First-principles data

Calculations on Fe4Co5 in I4/mmm with r2SCAN, for its lowest face yield a surface formation energy per unit area of 2.69 J m-2 and a Φ of 4.90 eV. Calculations on Bi4Pd4Zr3 in No. 121 with r2SCAN, for its lowest face yield a surface formation energy per unit area of 1.13 J m-2 and a surface IP of 3.93 eV. With r2SCAN, for its lowest face, we obtain for Ti8C5 in No. 166 a surface formation energy per unit area of 2.08 J m-2 and a Φ of 3.80 eV. Calculations on Rh2ZrSi in Cmcm with r2SCAN, for its lowest face yield a surface formation energy per unit area of 1.95 J m-2 and a Φ of 4.21 eV.